First-principles data

N2H4* dissociation to NH2NH* + H* at the (111) surface of nickel by harmonic transition-state theory on RPBE//rev-vdW-DF2 → log10 k_f(200 °C) in s⁻¹ 5.2, log10 k_f(300 °C) in s⁻¹ 6.6, log10 k_f(400 °C) in s⁻¹ 7.7, lg(k_rev/s⁻¹) at 300 °C, site-normalised, unit coverages 3.0, base-10 logarithm of the reactive sticking coefficient at 300 °C -7.6
InGaZnO4 (P2/m), Tc substitutional on Ga, Ga and Zn arranged in rows, +2 charge state, total spin 1, symmetry close to Cs by r2SCAN on HSE06 geometries → sum of Ga atomic spin populations 0.01 electrons, sum of In atomic spin populations 0.01 electrons, sum of O atomic spin populations 0.52 electrons, sum of Tc atomic spin populations 1.44 electrons, sum of Zn atomic spin populations 0.01 electrons
an extra Al atom in amorphous Na2Si2O5, charge +1, mean over cells' lowest sites by DFT (r2SCAN) (remark: a learned potential made the glass; charge or spin leaves the guest in some cells) → Bader partial charge of aluminum 2.56 e, net magnetic moment (spin) 0 Bohr magnetons
C–H bond cleavage in adsorbed 1,3-cyclohexadiene to give cyclo[CH2CHCHCHCHCH]* and H* on Mo(110), chd: 1,3-cyclohexadiene by harmonic transition-state theory on RPBE//rev-vdW-DF2 → log10 k_f(200 °C) in s⁻¹ 11.2, log10 k_f(300 °C) in s⁻¹ 11.5, log10 k_f(400 °C) in s⁻¹ 11.8, lg(k_rev/s⁻¹) at 300 °C, site-normalised, unit coverages 5.9, base-10 logarithm of the reactive sticking coefficient at 300 °C 0.0
Hf5GaSn3 (P63/mcm), r2SCAN structure by LAK + Boltzmann transport with a constant mean free path (remark: the same calculation in r2SCAN missed its lab check; so anisotropic that a polycrystal's value can lie far from the mean) → apparent carrier density 1/(e·abs(⟨R_H⟩)) at 295 K 3.43 ×10²² cm⁻³, ratio of Hall mobility to mean free path (in nm) at 295 K 0.904 cm2/V·s
an extra Mg atom in porous organosilicate glass (SiCOH) with two methyl groups to three Si, charge 0, mean over cells' lowest sites by DFT (r2SCAN) (remark: this method missed its lab check; the glass is a bond-switching model) → nearest-neighbor distance of Mg 1.78 Å
the aqueous cleavage of the Si-Ge bond of Si(GeH3)2F-GeH3 (a cluster model of SiGe) by OH⁻, 3 further explicit waters, etchant at 1 mol/L, associative path by ωB97M-V/C-PCM//B3LYP-D4 (remark: this method missed its lab check) → free energy of the pre-reaction complex with respect to the isolated reactants at 25 °C 28.5 kJ/mol, first transition-state Gibbs energy referenced to infinitely separated reactants (silicon–oxygen bond formation and 2 hydrogen transfers, 25 °C) 27.3 kJ/mol, relative free energy ΔG of the adduct IM1 at 25 °C (separated reactants taken as zero) -35.2 kJ/mol, Gibbs free energy of the second intermediate (bond cleaved, new group on the central atom) relative to the separated reactants at 25 °C -31.5 kJ/mol, relative Gibbs energy of the third transition state (hydrogen transfer, 25 °C, separated reactants = 0) -21.8 kJ/mol, Gibbs energy ΔG of the post-reactive complex relative to the reactants at infinite separation (25 °C) -97.6 kJ/mol
Si(OEt)4 adsorbed on bare Pt(111), 0.94 intact molecules per nm² by r2SCAN+rVV10 → net QTAIM charge of the adsorbate 0.05 e, change in surface work function due to the adsorbate -1.76 eV
amorphous Ga2O3, Ga atom (bonded to 5 O; 2.90 Å from the defect) at an O vacancy holding one H (charge -1; as H on metal; the missing O was bonded to 3 Ga; nearest metals Ga at 1.3 Å, Ga at 1.8 Å, Ga at 2.5 Å, Ga at 3.0 Å and Ga at 3.1 Å) by DFT (r2SCAN) (remark: such values missed their lab check; a learned potential made the glass; metals trap two of the electrons, and in HSE06 such forms are almost never as stable as charge +1) → C_Q (e²qQ/h) of ⁷¹Ga 16.5 MHz, EFG asymmetry parameter η 0.82
restructured a-Si3N4 with NH2 and NH, one impact of a neutral 25 eV Ar atom, θ = 0° from the surface normal, impact parameter b = 1.12 Å (N, depth 4.2 Å) and 0.41 Å (Si, depth 5.2 Å), T_slab = 0 K, depth = 0 at the topmost host atom, negative above by r2SCAN molecular dynamics (remark: the total energy wasn't well conserved; one trajectory, not a mean; a learned potential made the glass) → slab kinetic energy at 274.4 fs 5.29 eV
the gas-phase reaction HCl + Si(OH)(OSiH3)3 → H2O + SiCl(OSiH3)3, second reactant: a molecular model of a lone silanol; surface modeled: silica by transition-state theory with Eckart tunneling on r2SCAN-D4//ωB97X-D3(BJ) (remark: not checked against measurements) → log₁₀ of the rate coefficient in cm³ molecule⁻¹ s⁻¹ at 100 °C in the high-pressure limit -26.5, log₁₀ of the rate coefficient in cm³ molecule⁻¹ s⁻¹ at 200 °C in the high-pressure limit -24.0, log₁₀ of the rate coefficient in cm³ molecule⁻¹ s⁻¹ at 300 °C in the high-pressure limit -22.3, log₁₀ of the rate coefficient in cm³ molecule⁻¹ s⁻¹ at 400 °C in the high-pressure limit -21.1
TiN(001)/amorphous HfO2/TiN(001) with an excess of 5.2 O atoms nm⁻², added O atom (bonded to 5 Ti at 2.08 to 2.20 Å; 2.3 Å into the electrode from the electrode's outer plane) at interstitial O (2.3 Å into the electrode from the electrode's outer plane) in a stack by r2SCAN ΔSCF (remark: atoms' shifts narrowly missed their lab check; one small model of the interface; the stack has a lower, rebuilt form; includes a wider rearrangement of the stack; the shift's zero is unsure by a few tenths of an eV; includes this model's interface dipole) → O 1s binding energy shift with respect to the average in defect-free amorphous HfO2 at 3–5.5 Å from the metal 0.86 eV